- P4/nmm SmSF(001) on Fm-3m CaS(100): r2SCAN+rVV10 with HSE06 band edges (remark: 4f levels left out) valence band offset Ev(film) − Ev(substrate) 0.247 eV, conduction band offset Ec(film) − Ec(substrate) -1.11 eV
- tetragonal Si3Ge(112) [diamond structure (110)]/cubic Cu3TaSe4(110): r2SCAN+rVV10 with HSE06 band edges valence band offset Ev(film) − Ev(substrate) 0.829 eV, conduction band offset Ec(film) − Ec(substrate) -0.741 eV
- half-Heusler HoAuSn(100)/tetragonal SnO2(110), fit 3: r2SCAN+rVV10 with HSE06 band edges (remark: 4f levels left out) valence band offset Ev(film) − Ev(substrate) 3.46 eV, conduction band offset Ec(film) − Ec(substrate) 0.647 eV
- cubic GeTe(100)/cubic C(111): r2SCAN+rVV10 with HSE06 band edges valence band offset Ev(film) − Ev(substrate) 1.07 eV, conduction band offset Ec(film) − Ec(substrate) -3.96 eV
- R3c BiAlO3(11-20) on Pnma Sb2S3(100): r2SCAN+rVV10 with HSE06 band edges valence band offset Ev(film) − Ev(substrate) -1.94 eV, conduction band offset Ec(film) − Ec(substrate) -0.0490 eV
- rhombohedral TiNb3O6(10-11)/cubic LaAlO3(110): r2SCAN+rVV10 with HSE06 band edges valence band offset Ev(film) − Ev(substrate) 2.65 eV, conduction band offset Ec(film) − Ec(substrate) -0.873 eV
- F-43m NbFeSb(110) on Fd-3m La2Hf2O7(110): r2SCAN+rVV10 with HSE06 band edges valence band offset Ev(film) − Ev(substrate) 3.12 eV, conduction band offset Ec(film) − Ec(substrate) -1.53 eV
- Fm-3m NaBr(100) on P63mc CdSe(10-10): r2SCAN+rVV10 with HSE06 band edges valence band offset Ev(film) − Ev(substrate) -1.41 eV, conduction band offset Ec(film) − Ec(substrate) 2.47 eV
- orthorhombic Rh2S3(001)/cubic BaSnO3(110): r2SCAN+rVV10 with HSE06 band edges valence band offset Ev(film) − Ev(substrate) 1.93 eV, conduction band offset Ec(film) − Ec(substrate) 0.495 eV
- cubic Cu3TaSe4(100)/kesterite Cu2ZnSnS4(001): r2SCAN+rVV10 with HSE06 band edges valence band offset Ev(film) − Ev(substrate) -0.978 eV, conduction band offset Ec(film) − Ec(substrate) 0.0874 eV
- tetragonal NiF2(110)/tetragonal HgCdTe2(100) [zincblende (110)]: r2SCAN+rVV10 with HSE06 band edges valence band offset Ev(film) − Ev(substrate) -3.08 eV, conduction band offset Ec(film) − Ec(substrate) 2.48 eV
- rhombohedral RbYS2(10-14)/orthorhombic CsS(011): r2SCAN+rVV10 with HSE06 band edges valence band offset Ev(film) − Ev(substrate) -1.08 eV, conduction band offset Ec(film) − Ec(substrate) -0.560 eV